Simulation summary

PBEsol on r2SCAN+rVV10 geometries predicts that anatase TiO₂ co-doped with 1 Zn on Ti and 2 F on O sites per 8 formula units (lowest-energy arrangement identified, zero stress, space group P4̄2m, ideal anatase cell setting with a ≤ b) (remark: not checked against measurements) has a mean Born effective charge Z*aa of O of -2.88 e, an average Born dynamical charge of O along b of -2.88 e, an average dynamical effective charge of oxygen in the c direction of -2.87 e, a mean Born effective charge Z*aa of F of -2.08 e, an average Born dynamical charge of F along b of -2.08 e and an average dynamical effective charge of fluorine in the c direction of -1.11 e.
rev-vdW-DF2 predicts that the reaction Mo(OH)* → Mo* + OH* on Mo/Si-terminated tetragonal MoSi2(110) has a r(Mo···O) of the scissile bond in the transition structure of 2.27 Å, a ν‡ (magnitude of the imaginary frequency, fixed slab) of 104 cm^-1, a total net Bader charge of the adsorbed species in the TS geometry of -0.70 e and a ΔZPE‡ (forward) of 0.01 eV.
rev-vdW-DF2 gives the dissociation of cyclo[CH₂CH₂CHCHCH₂CHCHCH]* into cyclo[CH₂CHCHCHCH₂CHCHCH]* and H* on the Si-terminated PtSi(011) surface (axes b < a < c) a r(C···H) of the scissile bond in the transition structure of 1.44 Å, a ν‡ (magnitude of the imaginary frequency, fixed slab) of 577 cm^-1, a total net Bader charge of the adsorbed species in the TS geometry of -0.79 e and a ΔZPE‡ (forward) of -0.19 eV.
transition-state theory on rev-vdW-DF2//r2SCAN+rVV10 predicts that the reaction SiH2Cl2(g) → SiHCl2* + H* (dissociative adsorption) at the two atoms of one dimer (bare Ge and bare Ge) on clean Si(001)-(2×1) surface (surface cell area 2.36 nm²) (remark: r2SCAN+rVV10 missed its lab check on barriers) has a log₁₀ of the rate of crossing the barrier from the gas, per free site, in s⁻¹, at p = 1 Torr and T = 400 °C of -0.7, a log₁₀ of the rate of crossing the barrier from the gas, per free site, in s⁻¹, at p = 1 Torr and T = 600 °C of -0.2, a log₁₀ of the rate of crossing the barrier from the gas, per free site, in s⁻¹, at p = 1 Torr and T = 800 °C of 0.2, a log₁₀ of the rate of crossing the barrier from the gas, per free site, in s⁻¹, at p = 1 Torr and T = 1000 °C of 0.4, a log10 of the rate constant in s⁻¹ from the adsorbed state at 400 °C of 7.5 and a log10 of the rate constant in s⁻¹ from the adsorbed state at 600 °C of 8.5.
PBE0-D3(BJ)//ωB97X-D3(BJ) predicts that the ionizing electron–Pb(OH)₂ collision producing Pb(OH) + OH⁺ + 2e in the gas phase (remark: not checked against measurements) has a reaction threshold energy from thermochemistry at 0 K of 16.25 eV.
LAK ΔSCF on r2SCAN geometries predicts that an O atom (neighbours Zn at 1.99 Å (which has 3 O), In at 2.15 Å (6 O), In at 2.17 Å (6 O); 2.88 Å from the defect) at interstitial H (charge -1; as H on metal; nearest metals Zn at 1.6 Å, In at 1.8 Å, In at 3.0 Å, Ga at 3.2 Å and In at 3.2 Å) in amorphous In-Ga-Zn oxide (In:Ga:Zn = 4:1:1) (remark: not checked against measurements; a learned potential made the glass; usually not the lowest form at this charge; without the cell's charged background, about 0.2 eV higher per unit of positive charge) has an O 1s chemical shift in binding energy, referenced to the average of all O sites in the defect-free film of -0.59 eV.
r2SCAN-D4//ωB97X-D3(BJ) predicts that an intermediate in the gas-phase ligand-exchange reaction IrF₆ + Al(C₂H₅)₃ → Ir(C₂H₅)F₅ + Al(C₂H₅)₂F (quartet, whose only reacting bonds are the old Ir-F and the new Al-F) (remark: not checked against measurements; strong spin-orbit coupling is left out) has a H − H(separated reactants) at 298 K of -259.2 kJ mol⁻¹.
r2SCAN with semicore states predicts that an O atom (bonded to 2 In and 1 Ga at 1.81 to 2.19 Å) in amorphous InGaO_x (In/Ga = 2/1) (defect-free, melt-quenched sample 2) (remark: such values missed their lab check; a learned potential made the glass) has a C_Q (e²qQ/h) of ¹⁷O of 6.17 MHz.
ωB97X-D3(BJ) gives gaseous RuF4 (name: ruthenium tetrafluoride) a r(Ru-F) (center to ligand) of 1.836 Å, a smallest F–Ru–F bond angle of 91 ° and a largest ∠F–Ru–F of 162 °.
r2SCAN+rVV10 on rescaled rev-vdW-DF2 geometries predicts that inward diffusion of O at the Nb(110) surface (1.6 O atoms/nm², from its most stable site up to 2.15 Å deep to that 2.15 to 4.3 Å deep) has an overall ΔE‡ (no ZPE correction) of 0.97 eV.
DFT (PBEsol) gives wurtzite AlN with Mg on 16.7% of the cation sites and Si on 16.7% of the cation sites ((0001) film at -3% biaxial strain, one quasi-random Al32Mg8Si8N48 cell) (remark: not checked against measurements) a static k value perpendicular to the c-axis at fixed strain of 8.18 and a static dielectric constant parallel to c at constant strain, ε∥^S of 9.57.
r2SCAN+rVV10 gives As on Ge's site in Ge4Se3S (P-1) (an ordered alloy, on the 2i site with 1 S + 2 Se neighbours at a mean 2.53 Å) a QTAIM charge of the As atom with the defect in the +1 charge state of 0.67 e and a QTAIM charge of the As atom with the defect in the -1 charge state of 0.18 e.
optB86b-vdW on r2SCAN geometries predicts that dissolved Ag in WC (P-6m2) (rich limits set by the pure elements or spontaneous vacancies, ignoring other compounds) (remark: the same calculation in r2SCAN missed its lab check) has an activation energy for W-vacancy-mediated diffusion at equilibrium under W-rich conditions, referenced to the most stable site of 9.40 eV and a C-rich equilibrium activation enthalpy of diffusion via V_W, with its most stable site as the zero of energy of 8.91 eV.
rev-vdW-DF2//r2SCAN+rVV10 predicts that the reaction HfI4 → HfI3* + I* on bare Cu(111) (0.88 nm² cell) (remark: r2SCAN+rVV10 missed its lab check on barriers) has an energy barrier with respect to the adsorbed state of 0.16 eV and an apparent activation energy relative to the separated reactants of -1.97 eV.
DFT-LDA gives the polar Ab Bc configuration of parallel bilayer BN (at 0.5 GPa vertical pressure, sites listed from the bottom up, capitals for anions) (remark: not checked against measurements) a computed band gap of 4.31 eV.
DFT (PBEsol) gives perovskite-type SrTiO₃ in which zirconium replaces 3 of the titanium atoms in 8 formula units (single quasirandom supercell with P1 symmetry at zero stress, pseudocubic axes a, b, c from shortest to longest) (remark: the same calculation in PBEsol on the r2SCAN+rVV10 structure missed its lab check) an optical dielectric constant ε_opt (E ∥ a) of 5.34, an electronic dielectric constant ε∞ along b of 5.35 and a c-axis electronic dielectric constant of 5.41.
r2SCAN+rVV10//rev-vdW-DF2 gives the splitting of surface-bound MoO₂N into surface-bound MoON and one oxygen adatom on the (001) face of beta-Mo₂N terminated by molybdenum and nitrogen (remark: this method puts whole depositions too far uphill) a ΔE_rxn (species adsorbed separately) of 0.83 eV.
r2SCAN ΔSCF gives an In atom (with a share of the trapped electrons; neighbours O at 2.16, 2.17, 2.32 and 2.39 Å; nearest metal Ga at 2.64 Å; 2.59 Å from the defect) at an O vacancy holding one H (charge -1; as H on metal; the missing O was bonded to 2 Ga and 1 Zn; nearest metals Ga at 2.0 Å, Ga at 2.2 Å, In at 2.6 Å, Zn at 2.6 Å and Ga at 3.3 Å) in InGaZnO₄ in a low-density amorphous state at 5.24 g/cm³ (remark: not checked against measurements; a learned potential made the glass; it may ionize in a larger cell; metals trap two of the electrons, and in HSE06 such forms are almost never as stable as charge +1; without the cell's charged background, about 0.2 eV higher per unit of positive charge) an In 3d chemical shift in binding energy, referenced to the average of all In sites in the defect-free film of -0.35 eV.
PBEsol on r2SCAN+rVV10 geometries gives a ferroelectric Pca2_1 Hf₀.₅Zr₀.₅O₂(001) film sandwiched between Ni(110) electrodes under short-circuit conditions (8-cation-layer film, cation-ordered, fcc Ni electrodes strained to the film's lattice, monodomain, sharp interfaces, polarization referenced to the cubic fluorite phase) (remark: the same calculation in HSE06 missed its lab check) an electron barrier height for polarization directed away from the interface of 1.67 eV, an electron Schottky barrier height with polarization pointing toward the interface of 2.19 eV, a Schottky barrier for holes ΦBp (P away from the contact) of 2.39 eV and a hole Schottky barrier height with polarization pointing toward the interface of 1.87 eV.
ωB97X-D3(BJ) predicts that the protonolysis reaction BCl₃(g) + NH₃(g) → BCl₂NH₂(g) + HCl(g) has an interatomic distance R(B-N) of the newly created bond in the first product of 1.39 Å, a MBO(B–N) for the new bond in the first product of 1.57, a q_B (Hirshfeld, product 1) of 0.17 e, a H–Cl internuclear separation for the new bond in the second-listed product of 1.28 Å and a Mayer bond order of the new H-Cl bond in the second product of 0.99.
ωB97M(2) with measured sublimation enthalpies and rev-vdW-DF2's formation energy of the solid predicts that the reaction Co(acac)3(g) + Al(CH3CH(CH2)CH3)3(g) → CoAl(s) + 3 CH3C(CH2)CH3(g) + 3 CH3CCH(g) + 6 CO(g) + 6 H2(g) (acac: acetylacetonate) (remark: the same calculation in ωB97M-V missed its lab check) has a change in enthalpy on reaction, ΔH, at 298 K of 12.62 eV.
collision-limit rate theory on PW6B95-D3(BJ)//ωB97X-D3(BJ) predicts that the gas-phase ligand exchange Sc(MeCp)3 + AlH3 → ScH(MeCp)2 + AlH2(MeCp) (remark: not checked against measurements; no saddle was found, and the real rate may be far lower; the pair may be trapped as a complex) has a log10 of the upper-bound bimolecular rate constant in cm³/(molecule·s) at 100 °C (high-pressure limit) of -10.6, a log10 of the upper-bound bimolecular rate constant in cm³/(molecule·s) at 200 °C (high-pressure limit) of -9.7, a log10 of the upper-bound bimolecular rate constant in cm³/(molecule·s) at 300 °C (high-pressure limit) of -9.4 and a log10 of the upper-bound bimolecular rate constant in cm³/(molecule·s) at 400 °C (high-pressure limit) of -9.3.
r2SCAN+rVV10//rev-vdW-DF2 predicts that CoH(PF3)3 adsorbed on Si-terminated CoSi2(111) (remark: the same calculation in rev-vdW-DF2 missed its lab check) has an E_form using solid Co and HF, PH₃ and H₂ gases as references of -7.67 eV.
HSE06 on r2SCAN geometries predicts that an O atom (bonded to 1 In, 1 Ga and 1 Zn; to 2 In and 1 Zn without the defect; 2.56 Å from the defect) at an O vacancy holding one H (charge -1; as H on metal; the missing O was bonded to 3 In and 1 Zn; nearest metals Zn at 1.9 Å, In at 2.2 Å, In at 2.2 Å, In at 2.8 Å and Zn at 3.5 Å) in amorphous In-Ga-Zn oxide (In:Ga:Zn = 2:1:1) (remark: such values missed their lab check; a learned potential made the glass; it may ionize in a larger cell; metals trap two of the electrons, and in HSE06 such forms are almost never as stable as charge +1; the sign means little, as η is near 1) has a C_Q (e²qQ/h) of ¹⁷O of 2.26 MHz.
HSE06-D3//r2SCAN+rVV10 predicts that AlMe2Cl adsorbed on α-cristobalite SiO2(101) with 4.9 NH2 per nm² (undissociated, 0.61 molecules/nm²) (remark: not checked against measurements; the surface is metastable, as it has a lower form) has an adsorption energy referenced to half a gas-phase [AlMe2Cl]2 molecule of -1.15 eV.
optB88-vdW//r2SCAN+rVV10 gives the reaction RuO4 → RuO3* + O* at a full inhibitor layer of hexafluoroacetylacetone (enol) (bound by Hhfac → C5HO2F6* + ½ H2; 2.5 per nm²) on clean Ru(0001) (1.57 nm² surface unit cell) (remark: not checked against measurements; from a constrained structure, not a true saddle; its electronic state is in doubt; the top may be a constrained point on the way into the layer) an apparent activation energy relative to the separated reactants of 0.15 eV and an inhibitor-induced shift in transition-state energy (inhibited minus uninhibited surface, each at its best site) of 4.72 eV.
r2SCAN+rVV10 gives tetragonal (P42/nmc) Hf₀.₅Zr₀.₅O₂ doped with 6.25 at.% Si (cation basis) (epitaxially strained to the (001) plane of the polar phase at -3% biaxial strain, in its own lowest-energy orientation, single Hf₁₅Zr₁₅Si₂O₆₄ SQS) (remark: the tetragonal cell is distorted, and is tetragonal only on average) a mean atomic charge of Si from Bader analysis of 3.32 e, a mean atomic charge of Hf from Bader analysis of 2.72 e, a mean atomic charge of Zr from Bader analysis of 2.69 e and a mean atomic charge of O from Bader analysis of -1.37 e.
HSE06-D3(BJ)//r2SCAN+rVV10 gives the etch step (*Ge)SiCl3 + HCl(g) → *GeH + SiCl4(g) (HCl breaking the last Si-Ge back bond; once the site has reacted with 2 Cl2; Ge in place of two of the site's Si neighbours) on Si(100)-(2×1), with one Cl on each dimer atom (1.18 nm² cell) (remark: not checked against measurements; includes the strain of a crowded layer) an adsorption energy E_ads prior to reaction, with negative values for exothermic adsorption of -0.23 eV.
r2SCAN-D4//ωB97X-D3(BJ) (ωB97X-V for some structures) gives the gas-phase reaction Ru(cymene) + Si(OH)4 → RuH(OSi(OH)3)(cymene) (second reactant: a molecular model of a silanol, in a model with no Si-H; surface modeled: silica; cymene: p-cymene) (remark: not checked against measurements; another of the model's groups binds in the highest saddle, which may lie too low) a 298 K activation enthalpy for the triplet channel measured from the separated-reactant asymptote of -22.0 kJ mol⁻¹.
RPBE ΔSCF on r2SCAN+rVV10 geometries gives a C atom (bonded to H, C and 2 Co, and to Ir of the surface) of intact adsorbed dicobalt hexacarbonyl tert-butylacetylene on Ir(111), with a quarter layer of O in fcc hollows (2×2) (coverage 0.98 per nm²) (remark: its lab check passed, but had no case like this; at best metastable, as a reacted form is lower) a BE(C 1s) relative to the Fermi edge with single-line experimental calibration of 284.37 eV.
r2SCAN + a Boltzmann size-effect model predicts that CsCl-type IrAl (J ⟂ [101̄] within the (111) surface plane, single crystal, Fuchs-Sondheimer-type diffuse surfaces with p = 0) (remark: not checked against measurements; its bulk resistivity comes from a calculation that missed its lab check) has an electrical resistivity at T = 295 K for a square cross-section interconnect line with 5 nm width of 49.3 uOhm cm, an electrical resistivity at T = 295 K for a square cross-section interconnect line with 10 nm width of 28.1 uOhm cm and an electrical resistivity at T = 295 K for a square cross-section interconnect line with 20 nm width of 16.8 uOhm cm.
ωB97M-V//ωB97X-D3(BJ) predicts that the gas-phase ion-pair formation e⁻ + (SiMe2OMe)2O → CH3Si(O)(CH3)OCH3⁻ + SiMe2(OMe)⁺ + e⁻ (parent molecule: 1,3-dimethoxytetramethyldisiloxane) (remark: not checked against measurements) has a reaction threshold energy from thermochemistry at 0 K of 8.86 eV.